1. the gas-phase oxidative addition Pt(PF3)3 + Si2H6 → Pt(SiH3)2(PF3)3: transition-state theory with Eckart tunneling on PBE0-D3(BJ)//ωB97X-D3(BJ) (remark: the same calculation in ωB97M-V missed its lab check on rates; may be far slower at low pressure) log₁₀ of the rate coefficient in cm³ molecule⁻¹ s⁻¹ at 100 °C in the high-pressure limit -16.0, log₁₀ of the rate coefficient in cm³ molecule⁻¹ s⁻¹ at 200 °C in the high-pressure limit -15.7, log₁₀ of the rate coefficient in cm³ molecule⁻¹ s⁻¹ at 300 °C in the high-pressure limit -15.5, log₁₀ of the rate coefficient in cm³ molecule⁻¹ s⁻¹ at 400 °C in the high-pressure limit -15.3
2. gas-phase ligand exchange Ru(Me-amd)2(CO)2 + Al(CH3)3 → Ru(Me-amd)(CH3)(CO)2 + Al(Me-amd)(CH3)2, Me-amd: N,N'-dimethylacetamidinate: transition-state theory with Eckart tunneling on ωB97M-V//ωB97X-D3(BJ) (remark: not checked against measurements; overstated, as the saddle lies below the reactants) log₁₀ of the rate coefficient in cm³ molecule⁻¹ s⁻¹ at 100 °C in the high-pressure limit -13.8, log₁₀ of the rate coefficient in cm³ molecule⁻¹ s⁻¹ at 200 °C in the high-pressure limit -14.4, log₁₀ of the rate coefficient in cm³ molecule⁻¹ s⁻¹ at 300 °C in the high-pressure limit -14.8, log₁₀ of the rate coefficient in cm³ molecule⁻¹ s⁻¹ at 400 °C in the high-pressure limit -15.0
3. the gas-phase oxidative addition Rh(CH2CHCH2)(CO)2 + CH3CH2I → Rh(CH2CHCH2)(C2H5)I(CO)2: transition-state theory with Eckart tunneling on ωB97M-V//ωB97X-D3(BJ) (remark: this method missed its lab check on rates; may be far slower at low pressure; backside and radical paths weren't searched) log₁₀ of the rate coefficient in cm³ molecule⁻¹ s⁻¹ at 100 °C in the high-pressure limit -36.0, log₁₀ of the rate coefficient in cm³ molecule⁻¹ s⁻¹ at 200 °C in the high-pressure limit -31.6, log₁₀ of the rate coefficient in cm³ molecule⁻¹ s⁻¹ at 300 °C in the high-pressure limit -28.7, log₁₀ of the rate coefficient in cm³ molecule⁻¹ s⁻¹ at 400 °C in the high-pressure limit -26.7
4. gas-phase ligand exchange Si(CH3)3(N(CH3)2) + Al(CH3)3 → Si(CH3)4 + Al(N(CH3)2)(CH3)2: transition-state theory with Eckart tunneling on r2SCAN-D4//ωB97X-D3(BJ) (remark: not checked against measurements) log₁₀ of the rate coefficient in cm³ molecule⁻¹ s⁻¹ at 100 °C in the high-pressure limit -26.4, log₁₀ of the rate coefficient in cm³ molecule⁻¹ s⁻¹ at 200 °C in the high-pressure limit -24.4, log₁₀ of the rate coefficient in cm³ molecule⁻¹ s⁻¹ at 300 °C in the high-pressure limit -23.1, log₁₀ of the rate coefficient in cm³ molecule⁻¹ s⁻¹ at 400 °C in the high-pressure limit -22.2
5. gas-phase metathesis Ni(C3H5)(C5H5) + SiH2Cl2 → NiH(C5H5) + SiHCl2CH2CHCH2: transition-state theory with Eckart tunneling on r2SCAN-D4//ωB97X-D3(BJ) (remark: not checked against measurements; needs a change of spin, so may be far slower) log10 k_HPL (triplet pathway, T = 100 °C, k in cm³/molecule/s) -27.6, log10 k_HPL (triplet pathway, T = 200 °C, k in cm³/molecule/s) -24.9, log10 k_HPL (triplet pathway, T = 300 °C, k in cm³/molecule/s) -23.1, log10 k_HPL (triplet pathway, T = 400 °C, k in cm³/molecule/s) -21.9
6. the gas-phase abstraction InCl3 + CH3 → InCl2 + CH3Cl: transition-state theory with Eckart tunneling on r2SCAN-D4//ωB97X-D3(BJ) log₁₀ of the rate coefficient in cm³ molecule⁻¹ s⁻¹ at 100 °C in the high-pressure limit -16.7, log₁₀ of the rate coefficient in cm³ molecule⁻¹ s⁻¹ at 200 °C in the high-pressure limit -15.6, log₁₀ of the rate coefficient in cm³ molecule⁻¹ s⁻¹ at 300 °C in the high-pressure limit -14.9, log₁₀ of the rate coefficient in cm³ molecule⁻¹ s⁻¹ at 400 °C in the high-pressure limit -14.4
7. gas-phase reaction HfCp2Cl2 + Si(OH)(CH3)(OSiH3)2 → Hf(OSi(CH3)(OSiH3)2)CpCl2 + CpH, second reactant: a molecular model of a silanol beside a methyl; surface modeled: a low-k organosilicate: transition-state theory with Eckart tunneling on r2SCAN-D4//ωB97X-D3(BJ) (remark: not checked against measurements) log₁₀ of the rate coefficient in cm³ molecule⁻¹ s⁻¹ at 100 °C in the high-pressure limit -21.7, log₁₀ of the rate coefficient in cm³ molecule⁻¹ s⁻¹ at 200 °C in the high-pressure limit -20.9, log₁₀ of the rate coefficient in cm³ molecule⁻¹ s⁻¹ at 300 °C in the high-pressure limit -20.3, log₁₀ of the rate coefficient in cm³ molecule⁻¹ s⁻¹ at 400 °C in the high-pressure limit -19.9
8. bimolecular gas-phase exchange SiHCl3 + SiH(CH3)3 → SiH2Cl2 + SiCl(CH3)3: transition-state theory with Eckart tunneling on r2SCAN-D4//ωB97X-D3(BJ) (remark: not checked against measurements) log₁₀ of the rate coefficient in cm³ molecule⁻¹ s⁻¹ at 100 °C in the high-pressure limit -35.7, log₁₀ of the rate coefficient in cm³ molecule⁻¹ s⁻¹ at 200 °C in the high-pressure limit -31.3, log₁₀ of the rate coefficient in cm³ molecule⁻¹ s⁻¹ at 300 °C in the high-pressure limit -28.3, log₁₀ of the rate coefficient in cm³ molecule⁻¹ s⁻¹ at 400 °C in the high-pressure limit -26.3